DFT results

formula & space group & system & method & result \\
\hline
SnHgCu$_{2}$S$_{4}$ & I$\bar{4}$2m & Al dopant on a Sn site, 1 in 4 & DFT (PBEsol) & substitution energy E$_{sub}$ -1.5 eV \\
Co3PdNi & Cmcm & (010) surface, 11.2 Å film & MS-B86bl & density of states N(E) averaged over approximately E$_{F}$ ± 0.2 eV 0.786 states/eV per atom; spin polarization near the Fermi level -59.45 %; largest on-site spin moment 1.918 μ_B \\
Co$_{8}$Ge & I4/mmm & - & DFT (PBEsol) & density of states N(E) averaged over approximately E$_{F}$ ± 0.4 eV 1.085 states/eV per atom; spin polarization near the Fermi level -48.08 %; largest on-site spin moment 1.484 μ_B \\
Al$_{5}$Ag & P$\bar{3}$m1 & - & r2SCAN meta-GGA & lattice parameter a 2.875 Å; unit-cell parameter c 13.54 Å \\